Calculations on an O atom (bonded to 1 In, 1 Ga and 1 Zn; 2.80 Å from the defect) at interstitial H (charge -1; as H on metal; nearest metals Zn at 1.7 Å, In at 1.9 Å, Ga at 2.9 Å, In at 3.1 Å and Ga at 3.5 Å) in InGaZnO4 quenched into the amorphous state at 270 K ps⁻¹ with LAK on r2SCAN geometries (remark: such values missed their lab check; a learned potential made the glass; usually not the lowest form at this charge; includes a lasting rearrangement of the glass) yield a C_Q (e²qQ/h) of ¹⁷O of 3.42 MHz.